{"compound": "Rh atom inserted into amorphous SiO2", "system": "charge -1, Fermi level at mid-gap, mean over cells' lowest sites", "method": "r2SCAN meta-GGA", "remark": "not checked against measurements; a learned potential made the glass", "solution energy referenced to bulk Rh [eV]": 5.07, "solution energy relative to a free rhodium atom [eV]": -0.34}
{"compound": "clean Ir(111) surface", "system": "surface Ir atom (bonded to H and 9 Ir; level with the adsorbate-free surface's top heavy atom) beside reacted HCHO (split into CHO (on Ir) and H (on Ir)), coverage 0.98 per nm²", "method": "RPBE ΔSCF on r2SCAN+rVV10 geometries", "remark": "other products may be lower", "Ir 4f7/2 XPS peak position on a Fermi-referenced binding-energy scale calibrated with one measured line [eV]": 60.54, "Ir 4f7/2 relative binding energy (substrate line set to zero) [eV]": -0.27}
{"compound": "reaction TiI* → Ti* + I* on Si-terminated C54-TiSi2(111) precovered with 8.8 Si per nm²", "system": "1.36 nm² cell", "method": "optB88-vdW//rev-vdW-DF2", "remark": "the same calculation in rev-vdW-DF2 missed its lab check on clean surfaces' barriers; no saddle was found on the path", "barrier along the proposed path, relative to the adsorbed reactant [eV]": 0.92, "height of the proposed path's energy maximum above the individually adsorbed products [eV]": 0.12, "highest energy along the proposed pathway minus the clean-surface value, both relative to the gas phase [eV]": 0.00}
{"compound": "otherwise H-terminated Si(110)", "system": "band of the Si-H stretch of SiH bonded to Ge and two Si (one mode per cell) at the reacting site after the step SiH2Cl* → SiH* + HCl(g) (at two bonded surface atoms (Ge-SiH2Cl and Ge-H)), 1.3 nm² cell", "method": "GGA-PBEsol", "remark": "the product may have lower forms", "average interatomic distance in the bonds that stretch [Å]": 1.509}
{"compound": "the gas-phase abstraction MoH2Cp2 + NH2 → MoHCp2 + NH3", "method": "transition-state theory with Eckart tunneling on r2SCAN-D4//ωB97X-D3(BJ)", "remark": "not checked against measurements; overstated, as the saddle lies below the reactants", "log10 k at 100 °C (high-pressure limit, k in cm³ molecule⁻¹ s⁻¹)": -10.8, "log10 k at 200 °C (high-pressure limit, k in cm³ molecule⁻¹ s⁻¹)": -11.1, "log10 k at 300 °C (high-pressure limit, k in cm³ molecule⁻¹ s⁻¹)": -11.3, "log10 k at 400 °C (high-pressure limit, k in cm³ molecule⁻¹ s⁻¹)": -11.4}
{"compound": "freestanding (010)-oriented monoclinic Hf0.5Zr0.5O2 (P21/c) thin film with a thickness of 8 cation layers", "system": "Hf and Zr in alternate planes, bare", "method": "r2SCAN+rVV10", "remark": "this method missed its lab check", "percentage change from bulk in the separation of cation layers 7 and 8 (labelled from the surface whose vacuum level is higher) [%]": -7.9}
{"compound": "gaseous tris(acetylacetonato)gallium (Ga(acac)3)", "system": "O atom (bonded to C and Ga; one of 6 alike), isolated molecule", "method": "r2SCAN on r2SCAN+rVV10 geometries", "ground-state QTAIM charge of O [e]": -1.21, "Bader charge of O with the core hole (hole charge included) [e]": -0.72}
{"compound": "amorphous SiO2 with 4.1 OH per nm²", "system": "reaction O-H* + Ru(cymene)(chd) → O-Ru(cymene)(chd·H)* (Ru(cymene)(chd) = (1,3-cyclohexadiene)(p-cymene)ruthenium) at a full inhibitor layer of (dimethylamino)trimethylsilane (bound by SiMe3(NMe2) + H* → SiC3H9* + C2H7N; 2.8 per nm²), 1.45 nm² cell", "method": "ωB97M-V//r2SCAN+rVV10", "remark": "not checked against measurements; a spectator ligand has slipped on or left its metal; one patch of a glass that a learned potential made; the slab has a lower form", "apparent activation energy relative to the separated reactants [eV]": 2.42, "Ea from the adsorbed state [eV]": 3.28, "ΔETS = ETS(with inhibitor) − ETS(without inhibitor), best site on each surface [eV]": 3.17, "ΔEr for forming the adsorbed products from the non-interacting reactants [eV]": 1.24}
{"compound": "gas-phase dissociation TiMeF3 → TiF3 + CH3", "method": "B2GP-PLYP-D3(BJ)//ωB97X-D3(BJ)", "remark": "not checked against measurements", "bond dissociation energy (BDE) at 0 K [eV]": 2.43}
{"compound": "Li atom inserted into amorphous ZnSnO3", "system": "Fermi level at mid-gap", "method": "HSE06 on r2SCAN geometries", "remark": "not checked against measurements; a learned potential made the glass", "thermodynamically stable charge state [e]": 1}
{"compound": "gas-phase dissociative electron attachment e⁻ + TaF4(NHtBu) → TaF3(NHtBu) + F⁻", "method": "ωB97M-V//ωB97X-D3(BJ)", "remark": "not checked against measurements", "Eth (thermochemical, 0 K) [eV]": 2.80}
{"compound": "dissociative electron attachment to gas-phase AsHF yielding AsF⁻ + H", "method": "B2GP-PLYP-D3(BJ)//ωB97X-D3(BJ)", "remark": "not checked against measurements", "Eth (thermochemical, 0 K) [eV]": 1.76}
{"compound": "TaN", "space_group": "P-6m2, #187", "system": "WC-type structure, under a constant hydrostatic tension of 2 GPa, in shear on (0001) along [1-100], other stresses relaxed, stress and strain counted from the hydrostatic state", "method": "GGA-PBEsol", "true shear stress τ at γ = 15.2% [GPa]": 27.9, "true shear stress τ at γ = 17.5% [GPa]": 26.9}
{"compound": "OH-terminated amorphous Ta2O5 (4.7 OH nm⁻²)", "system": "methoxo(methyl)bis(methylcyclopentadienyl)hafnium adsorbed, 1.27 nm² cell", "method": "rev-vdW-DF2//r2SCAN+rVV10", "remark": "not checked against measurements; one patch of a glass that a learned potential made; the adsorbed molecule has a nearly broken bond; the slab has a lower form", "adsorption energy for molecular (undissociated) adsorption, negative if favourable [eV]": -1.66}
{"compound": "dissociation of gaseous SnCl3(OSiH3) into SnCl3 and SiH3O", "method": "ωB97M-V//ωB97X-D3(BJ)", "remark": "not checked against measurements", "bond dissociation energy (BDE) at 0 K [eV]": 3.77}
{"compound": "adsorbed SiH4 on clean MgO(100)", "system": "coverage 0.71 per nm², intact", "method": "rev-vdW-DF2//r2SCAN+rVV10", "remark": "not checked against measurements", "adsorbate binding energy Eb (more negative = stronger binding) [eV]": -0.25}
{"compound": "gaseous WSF", "system": "name: fluorosulfidotungsten", "method": "ωB97M-V//ωB97X-D3(BJ)", "W 5d character of the orbital vacated on vertical ionization [%]": 57, "W 6s character of the orbital vacated on vertical ionization [%]": 26, "S 3p character of the orbital vacated on vertical ionization [%]": 10, "ionized-orbital character not attributable to occupied free-atom shells (vertical ionization) [%]": 4, "root-mean-square radius of the orbital emptied on vertical ionisation [Å]": 1.5}
{"compound": "the gas-phase abstraction WH2Cp2 + H → WHCp2 + H2", "method": "ωB97X-D3(BJ)", "charge on W in the first product from Hirshfeld population analysis [e]": 0.20, "newly formed H–H bond length in the second product [Å]": 0.76, "MBO of the newly formed H–H bond in the second product": 1.00}
{"compound": "asymmetric 35.4° grain boundary (1 -4 1)/(-11 -4 5) (Σ27) in L12 Al3Li", "method": "RPBE", "remark": "not checked against measurements", "grain boundary energy per unit area [J m⁻²]": 0.58}
{"compound": "amorphous HfO2 with 6.7 OH per nm², after replacing 5.0 OH per nm² by Cl", "system": "1.20 nm² cell", "method": "HSE06//r2SCAN+rVV10", "remark": "a rebuilt layer, which a real surface needn't reach; one patch of a glass that a learned potential made", "ΔE_vac vs. the unmodified surface (referenced to the potential deep in the slab) [eV]": 2.01}
{"compound": "gas-phase reaction BeH2 → BeH + H", "method": "CCSD(T)//PBE0-D3(BJ)", "remark": "not checked against measurements", "bond dissociation enthalpy (BDE) at 298 K [kJ mol⁻¹]": 393.0}
{"compound": "gaseous RuI(CO)4⁻", "system": "singlet, anion of: tetracarbonyliodoruthenium", "method": "ωB97X-D3(BJ)", "largest C–Ru–I bond angle [deg]": 119}
{"compound": "F-for-O substitution in amorphous In-Zn oxide with 1 In to every 5 Zn", "system": "at an O site originally bonded to Zn at 2.02 Å, Zn at 2.04 Å, Zn at 2.05 Å, In at 2.30 Å", "method": "HISS", "remark": "a learned potential made the glass; not checked against measurements; one site in one model", "reaction energy Er for occupying the vacant O site from ½F2 (charge state going from 0 to +1, electron chemical potential at the CBM, negative if downhill) [eV]": -4.87, "reaction energy Er for occupying the vacant O site from ½F2 (charge state going from +2 to +1, electron chemical potential at the CBM, negative if downhill) [eV]": -5.20}
{"compound": "rutile MgF2", "space_group": "P42/mnm", "system": "interstitial C, in the growth that favours it most, with chemical potentials relative to the elements of 0 eV for C", "method": "r2SCAN with HSE06 band edges", "remark": "a lower state may be missing; an unsure finite-size correction; not checked against measurements", "defect formation energy of the +4 charge state for EF at the valence band edge [eV]": -4.55, "defect formation energy of the +3 charge state for EF at the valence band edge [eV]": -2.60, "defect formation energy of the +2 charge state for EF at the valence band edge [eV]": -0.74, "defect formation energy of the -4 charge state for EF at the valence band edge [eV]": 43.21}
{"compound": "ZrO2 in the tetragonal P42/nmc phase with 37.5% titanium substitution on the cation sublattice", "system": "stress-free, one quasi-random Zr20Ti12O64 cell", "method": "r2SCAN meta-GGA", "remark": "not checked against measurements; the tetragonal cell is distorted, and is tetragonal only on average", "tr(ε∞)/3": 5.52}
{"compound": "gaseous Al(NEt2)3⁺", "system": "doublet, cation of: tris(diethylamido)aluminium", "method": "ωB97X-D3(BJ)", "zero-point vibrational energy (ZPVE) [eV]": 11.423}
{"compound": "Cl on O's site in amorphous Ga-Zn oxide (Ga:Zn = 1:5)", "system": "at an O site originally bonded to Ga at 1.82 Å, Ga at 1.84 Å, Zn at 1.98 Å", "method": "r2SCAN meta-GGA", "remark": "a learned potential made the glass; not checked against measurements; one site in one model; the ion has left its site, so it's more like an interstitial near a neutral vacancy", "(+/-) charge transition level below the CBM [eV]": -0.05}
{"compound": "magnesium–iridium neutral-atom pair in isolation", "system": "lowest electronic state found, spin-unrestricted", "method": "scalar-relativistic r2SCAN", "number of spin-up minus spin-down electrons with the atoms 0.25 Å apart": 1, "number of spin-up minus spin-down electrons with the atoms 0.3 Å apart": 1, "number of spin-up minus spin-down electrons with the atoms 0.35 Å apart": 1, "number of spin-up minus spin-down electrons with the atoms 0.4 Å apart": 1, "number of spin-up minus spin-down electrons with the atoms 0.45 Å apart": 1, "number of spin-up minus spin-down electrons with the atoms 0.5 Å apart": 1}
{"compound": "single In-for-Al substitution in the terminating Al plane of RuAl(100)", "method": "r2SCAN+rVV10 on rescaled rev-vdW-DF2 geometries", "remark": "the same calculation in rev-vdW-DF2 missed its lab check on pure metals", "formation energy of substitutional In at the Al site relative to InH3(g) − 3/2 H2(g) and Al(s) [eV]": -1.23, "seg. energy (ref. like site at depth 5.8 Å, negative favors this site) [eV]": -1.28}
{"compound": "gas-phase reaction [B(OH)3]2 → 2 B(OH)3", "method": "ωB97M-V//PBE0-D3(BJ)", "remark": "not checked against measurements; the dimer is a loose pair", "dissociation enthalpy at 298 K [kJ mol⁻¹]": 40.0, "ΔGr at 298 K and 1 bar [kJ mol⁻¹]": -3, "ΔGr at 500 K and 1 bar [kJ mol⁻¹]": -35, "ΔGr at 700 K and 1 bar [kJ mol⁻¹]": -66}
{"compound": "boron–rhenium neutral-atom pair in isolation", "system": "lowest electronic state found, relative to the separate atoms", "method": "scalar-relativistic ωB97M-V", "remark": "not checked against measurements", "pair potential V(r) at r = 0.2 Å [eV]": 5997.1, "pair potential V(r) at r = 0.25 Å [eV]": 3651.8, "pair potential V(r) at r = 0.3 Å [eV]": 2385.1, "pair potential V(r) at r = 0.35 Å [eV]": 1618.4, "pair potential V(r) at r = 0.4 Å [eV]": 1125.0, "pair potential V(r) at r = 0.45 Å [eV]": 800.7}
{"compound": "adsorbate-free Cu2O(111)", "system": "ordered monolayer of the carboxylic acid C19H38O2 (R-COOH → RCOO* + H*, R = octadecyl, H* on a surface anion), 4.84 molecules per nm², 3 per cell", "method": "r2SCAN+rVV10 on rev-vdW-DF2 geometries", "remark": "this kind of calculation missed its lab check; such changes were mostly too negative; a non-stoichiometric surface may be more stable; not every molecule is bonded to the surface; protons moved, so the layer isn't quite the equation's product; includes a rearrangement of the surface", "Φ_coated − Φ_uncoated (step in E_vac at zero band bending) [eV]": -1.59}